First-principles data

At the DFT-r2SCAN level, an O atom (bonded to 1 In and 2 Ga; 3.61 Å from the defect) at an O vacancy holding one H (charge +1; as H on metal; the missing O was bonded to 2 In and 1 Zn; nearest metals In at 2.0 Å, In at 2.1 Å, Zn at 2.2 Å, Zn at 3.1 Å and Ga at 3.2 Å) in low-density a-InGaZnO4 (ρ = 5.24 g/cm³) (remark: not checked against measurements; a learned potential made the glass; without the cell's charged background, about 0.2 eV higher per unit of positive charge; with the core hole its sign may differ) shows an initial-state O 1s binding energy relative to the average for oxygen in the defect-free film of 0.10 eV and a ΔEB(O 1s, initial state) with respect to the same site in the defect-free cell of 0.03 eV.